Calculated properties

crystal; system; method; remark; electron affinity [eV]
indium monosulfide; 2D form; PBE; -; 4.88
H3OF; 2D form; HSE06; -; 1.39
germanium monosulfide; 2D form, uniaxially strained in-plane by +1.2%, normal to a shortest lattice vector; PBE; -; 3.27
indium monotelluride; 2D form, with the lattice vectors of InSe; PBEsol; -; 3.52
MoSSe; 2D form; PBE; doubtful; 4.53
molybdenum trioxide; 2D form, isotropic in-plane strain of +0.8%; HSE06; -; 6.35
Sb4Se3Te3; 2D form; HSE06@PBE; doubtful; 4.09
lead(II) oxide; 2D form; HSE06@PBE; -; 1.86